Computed values

Calculations on a pair made of a carbon interstitial and a carbon interstitial in diamond cubic elemental silicon [Fd3̄m] (charge -1, spin 1/2, about Cs symmetry, nucleus: Si with 4 Si at 2.31 to 2.36 Å, 3.35 Å from the atom with the most spin, mean of 2 alike) with PBEsol on HSE06 geometries yield a net spin on the atom (in its Voronoi cell) of 0.043 electrons.